DFT results

Within transition-state theory on r²SCAN+rVV10, the reaction SiHCl3 → SiHCl2* + Cl* on pristine Si(100) with tilted dimers in a p(2×2) arrangement (cell footprint 1.18 nm², gas pressure set to 10 Pa) (remark: this method missed its lab check on sticking probabilities; a lower path may exist) is found to have a log10 of the net rate per site in s⁻¹ at 150 °C, ignoring competing reactions of 2.2, a log10 of the net rate per site in s⁻¹ at 250 °C, ignoring competing reactions of 1.8, a log10 of the net rate per site in s⁻¹ at 350 °C, ignoring competing reactions of 1.5 and a log10 of the net rate per site in s⁻¹ at 450 °C, ignoring competing reactions of 1.4.
A Zn atom (neighbours O at 1.80, 1.82 and 2.12 Å; nearest metal Zn at 2.80 Å; 2.61 Å from the defect) at an O vacancy (charge +1; the missing O was bonded to 2 Ga and 2 Zn; nearest metals Zn at 1.8 Å, Ga at 2.1 Å, Ga at 2.4 Å, Zn at 2.6 Å and Ga at 3.1 Å) in reduced-density amorphous InGaZnO$_4$ (ρ = 5.53 g cm⁻³) was studied in LAK on r²SCAN geometries (remark: a learned potential made the glass; this form is never the stable one in HSE06), where its N$_s$↑ − N$_s$↓ in the atom's PAW sphere equals -0.002 electrons, its p component of the local spin magnetization in the PAW sphere equals -0.002 electrons and its d-orbital spin population in the atom's PAW sphere equals 0.004 electrons.
N on O's site next to a vacancy of Y in cubic Y2O3 (Ia-3) (in its lowest form at each charge) was studied in DFT-HSE06 (remark: the supercell may bias an open shell's anisotropy; not checked against measurements), where its min. slope of formation energy vs. (001) biaxial tensile strain across orientational variants of the defect, charge 0 equals -96 meV/%, its (dE_f/dε_∥)_max over orientations, (001) biaxial strain, tension positive, q = 0 equals 19 meV/%, its lowest slope of formation energy vs. tensile strain among defect orientations, uniaxial stress along [110], charge 0 equals -65 meV/% and its strain derivative of the defect formation energy for uniaxial stress along [110] (tensile strain positive), charge state 0, maximum over defect orientations equals 80 meV/%.
polar orthorhombic (Pca21) Hf0.5Zr0.5O2 with Y on 6.25% of the cation sites and compensating vacancies on 1.56% of the O sites ((001) film at -3% biaxial strain, one quasi-random Hf15Zr15Y2O63 cell, single domain, axis 1 the long one and 3 along the polarization as counted from fluorite) was studied in DFT-r2SCAN (remark: not checked against measurements; functionals disagree widely), where its piezoelectric tensor component e$_{33}$ equals -0.38 C/m².
gaseous 2-C5F8 (name: octafluoro-2-pentyne) was studied in ωB97M-V//ωB97X-D3(BJ), where its cation relaxation energy (E$_{relaxed}$ − E$_{neutral}$ geometry) equals -0.62 eV.
Within r²SCAN+rVV10+SOC, a same-side S divacancy in free-standing single-layer 1T-ZrS$_2$ (remark: a shallow level, mostly set by the cell's size; depends on the cell's size; an unsure charge correction; such values missed their lab check) is found to have a charge-state transition level (2+/1+) referenced to the VBM of 0.98 eV, a charge-state transition level (2+/1+) under the CBM of 0.51 eV and a vacuum-referenced (+2/+1) charge transition level of -5.78 eV.
Within DFT-r2SCAN, substitutional S on the Al site at the Σ5(210)[001] symmetric tilt grain boundary of CsCl-type RuAl (0.84 solutes per nm² of boundary) (remark: not checked against measurements) is found to have a segregation energy from the same sort of site in bulk RuAl (negative if bound) at the most stable site of -1.03 eV.
The reaction Hf(NMe2)4 → C8H23HfN4* + H* (by C-H scission; Hf(NMe2)4 = tetrakis(dimethylamido)hafnium) at a full inhibitor layer of methoxytrimethylsilane (bound by SiMe3(OMe) → SiC4H11O* + ½ H2; 2.5 per nm²) on clean Ru(0001) (cell footprint 1.57 nm², gas pressure set to 10 Pa) was studied in transition-state theory on r²SCAN+rVV10 (remark: not checked against measurements; with estimated vibrations), where its Arrhenius activation energy of the reaction from the adsorbed state at 250 °C equals 0.70 eV, its log10 of the frequency factor for reaction of the adsorbed molecule in s⁻¹ at 250 °C equals 8.6, its lg(k/s⁻¹) for the reaction starting from the adsorbed state, 250 °C equals 1.8, its log10 of the back-reaction rate constant in s⁻¹ at 250 °C equals 7.0 and its log10 of the reaction probability at 250 °C equals -11.3.
Ca on free-standing graphene with an O_4 divacancy (O substituting rim carbons) was studied in RPBE on r²SCAN+rVV10 geometries (remark: not checked against measurements), where its energy barrier for passing through the monolayer from the landing site equals 1.87 eV.
a single Ru adatom on Co(0001) with Zn in a quarter of its top layer was studied in r²SCAN+rVV10 (remark: this method missed its lab check on metal adatoms; the added element's arrangement is assumed), where its adsorption energy relative to the free atom (negative = bound) equals -4.901 eV.
Within rev-vdW-DF2 on r²SCAN+rVV10 geometries, the reaction Si-C + H2O → Si-OH + H-C of one molecule with one Si-C bond in amorphous SiOCN network in which 11% of the atoms are hydrogen (simulation cell Si$_{40}$O$_{40}$N$_{18}$C$_{10}$H$_{14}$) (at one 1.88 Å bond picked as typical, with the attacked Si bonded to 2 O, 1 N and 1 C, and the leaving C to 4 Si at angles of 105°, 111° and 122° to the bond) (remark: barely checked against measurements; the glass is a bond-switching model; probably about 0.2 eV too low, to judge by coupled cluster on molecules) is found to have a transition-state energy relative to the gas-phase molecule and pristine glass of 1.70 eV and a ΔE‡ relative to the molecule's lowest minimum beside the bond of 2.03 eV.
Within r²SCAN+rVV10, one Kr atom on free-standing graphene with a six-atom hole (one ring) whose 6 rim atoms each carry one H (at the transition state for passing through) is found to have a harmonic frequency of the adsorbate's highest mode (frozen substrate) of 195 cm-1 and an ω$_{harm}$ of the guest (2nd highest mode, fixed sheet) of 179 cm-1.